r2SCAN, with independent particles run on NaBi in P4/mmm finished: imaginary refractive index k of the film at 248 nm = 1.77, film RI at 248 nm = 1.15
r2SCAN+rVV10 with the gap of HSE06, with independent particles run on PbSi₃Te₄ in R3m, #160 finished: imaginary refractive index k of the film at 248 nm = 2.56, film RI at 248 nm = 1.40
r2SCAN, with independent particles run on TiWTc in Cmcm, #63 finished: imaginary refractive index k of the film at 248 nm = 3.80, film RI at 248 nm = 2.36
r2SCAN+U with the gap of HSE06, with independent particles run on Sr₂CoWO₆ in C2/m, #12 finished: imaginary refractive index k of the film at 248 nm = 0.48, film RI at 248 nm = 2.77
r2SCAN+U with the gap of HSE06, with independent particles run on ScV₂O₆ in Cm, #8 finished: imaginary refractive index k of the film at 248 nm = 0.43, film RI at 248 nm = 2.60
r2SCAN+U with the gap of HSE06, with independent particles run on Mg₂V₃O₈ in C2/m, #12 finished: imaginary refractive index k of the film at 248 nm = 0.80, film RI at 248 nm = 2.69
r2SCAN, with independent particles run on L12 Cu₃Al in Pm3̄m, #221 finished: imaginary refractive index k of the film at 248 nm = 2.04, film RI at 248 nm = 1.67
r2SCAN+U with the gap of HSE06, with independent particles run on Ca₄Fe₉O₁₇ in P1, #1 finished: imaginary refractive index k of the film at 248 nm = 0.82, film RI at 248 nm = 2.32
r2SCAN with the gap of HSE06, with independent particles run on La3IrO7 in Cmcm finished: imaginary refractive index k of the film at 248 nm = 0.26, film RI at 248 nm = 2.15
r2SCAN, with independent particles run on Fe3Co7 in C2/m finished: imaginary refractive index k of the film at 248 nm = 2.42, film RI at 248 nm = 0.95
r2SCAN, with independent particles run on Sr₃Pd₃In in Cmcm, #63 finished: imaginary refractive index k of the film at 248 nm = 1.50, film RI at 248 nm = 1.06
r2SCAN+U with the gap of HSE06, with independent particles run on SrV4O10 in P-1 finished: imaginary refractive index k of the film at 248 nm = 0.54, film RI at 248 nm = 2.90
r2SCAN, with independent particles run on GdCu₄Ga in Cmmm, #65 finished: imaginary refractive index k of the film at 248 nm = 2.21, film RI at 248 nm = 1.75
r2SCAN+U with the gap of HSE06, with independent particles run on NiWO₄ in P2/c, #13 finished: imaginary refractive index k of the film at 248 nm = 0.82, film RI at 248 nm = 3.13
r2SCAN+U with the gap of HSE06, with independent particles run on Gd2MoO6 in C2/c finished: imaginary refractive index k of the film at 248 nm = 0.52, film RI at 248 nm = 2.62
r2SCAN+U with the gap of HSE06, with independent particles run on GdV2O4 in Fddd finished: imaginary refractive index k of the film at 248 nm = 0.44, film RI at 248 nm = 2.29